crystal; symmetry; functional; absorption of a small sphere in water (400 to 700 nm) [μm²/μm³]; absorption of a small sphere in water (700 to 1350 nm) [μm²/μm³]
Sc₄SiAsS₂; #10; r2SCAN; 17; 8.3